First-principles data

HSE12 run on beta-tin silicon finished: DOS within ~0.4 eV of EF = 0.276 states/eV per atom, structural energy difference relative to the P6/mmm form = -25.20 meV per atom
PBEsol+SOC run on neptunium nickel germanide (NpNi2Ge2) in I4/mmm, #139 finished: DOS within ~0.4 eV of EF = 1.590 states/eV per atom, maximum local spin moment = 3.147 Bohr magnetons, largest orbital moment magnitude on any atom = 3.252 Bohr magnetons